First-principles data

* hexagonal Ga3Ti5Mg (P63/mcm): r2SCAN meta-GGA ρλ product along the least favorable axis 43.3 ×10⁻¹⁶ Ω m²
* orthorhombic Np2RhRbS4 (Cmcm): r2SCAN meta-GGA ρλ product along the least favorable axis 584 ×10⁻¹⁶ Ω m², transport spin polarization Pt 12 %